Computed values

HfZr7Si8 in Cm by PET-MAD-S 1.6 (machine-learned potential) => aggregate shear-wave velocity VS 3.824 km/s, θD from elastic constants 484.2 K
Ga2SiO5 in Cmcm by rev-vdW-DF2 => electron band mass 0.33 m₀
Bi2SiO5 in Cmc21, Ga substituting for Si, 1 in 4 by PBEsol+D3 => net spin magnetic moment per cell 1 μB, maximum local spin moment 0.189 μB
Mo3Ge4Si2 in C2/m, In(Ge) center (next to 3 Ge, 5 Mo and 2 Si), 1 out of 12 by PBEsol => near-Fermi-level density of states (DOS, window half-width ≈ 0.4 eV) 0.259 states/eV per atom
PbAt2 in P63mc, 2D slab, number of layers: 1 by rVV10 => electron affinity 4.1 eV
SnSi2As4 in P-42m, neutral As-on-Sn antisite, 28-atom cell, from the pure elements by PBEsol => defect formation energy 0.5 eV
Nb2W3Mo6 (110) in C2/m, 8.8 Å thick by rMS-RPBEl => workfunction 4.1 eV
GaAl3PAs3 in P3m1, Ge(P) center, 1 out of 4 by LDA => calculated widest band gap in the vicinity of the Fermi level 0.949 eV, calculated HOMO-LUMO energy gap ΔEHL 0.000 eV
Ru2Ir2Co (11-20) in R3m, 9.3 Å thick by MACE-MPA-0 (machine-learned potential) => surface energy γ 2.8 J m⁻²
beta-cristobalite SiO2 in I-42d, Ir(Si) center, 6.25% Ir doping by HSE06 => cell parameter a 5.127 Å, lattice constant c 7.008 Å, avg. dopant–NN distance (4 neighbors) 1.878 Å, change in average atomic volume -0.116 %
PdAuSb2 in P-3m1, (10-10) surface, 11.1 Å film by PBEsol => surface energy γ 0.7 J m⁻²
NaAlSn2O6 in R3 by PBEsol => second-order elastic constant C33 253.1 GPa, second-order elastic constant C44 85.10 GPa, maximum zone-centre phonon frequency ω_max of the modelled cell 712.7 cm-1, Poisson's ratio from the Hill-averaged bulk and shear moduli 0.269, longitudinal sound speed in the polycrystalline material 6.861 km/s, aggregate shear-wave velocity VS 3.858 km/s